First-principles data

Compound	Symmetry	System	Theory	Remark	Result
3R-CaSi<sub>2</sub>	#166	Ga<sub>Si</sub> defect, substitution level 1/32	LAK	doubtful: it includes the strain energy of another functional's geometry	substitutional energy -0.1 eV
Ti<sub>2</sub>ZrH<sub>3</sub>	#40	-	LDA	-	density of electronic states g(E) within roughly 0.4 eV on either side of the Fermi level 0.663 states/eV per atom
CuPt-ordered GaAlAs2	R3m	(11-20) surface, 8.0 Å film	GGA-PBE	-	computed band gap E<sub>g</sub> 1.1 eV
rock-salt RbF	Fm-3m	(001) surface, 11.5 Å film	SevenNet-0+D3(BJ) (machine-learned potential)	-	surface formation energy 0.3 J/m2
GaAl3As4	P-3m1	Cd substituting for Al (site 2 of 2), 1 in 12	GGA-PBEsol	-	substitutional energy 1.1 eV
AlP	-	(110) film, about 8 Å thick	GGA-PBE	-	lattice parameter a 3.895 Å; lattice parameter b 5.508 Å; mean nearest-neighbor separation 2.346 Å; thickness t measured between outermost atomic centres 6.227 Å
NbTi<sub>5</sub>N<sub>6</sub>	#12	(1 0 0) face, 19.1 Å thick	rev-vdW-DF2	-	WF 3.4 eV
AlInAsSb	#160	(11-20) face, 5.8 Å thick	LDA	doubtful: the cell's symmetry or starting geometry may have kept it from a lower structure	density of electronic states g(E) within roughly 0.2 eV on either side of the Fermi level 0.397 states/eV per atom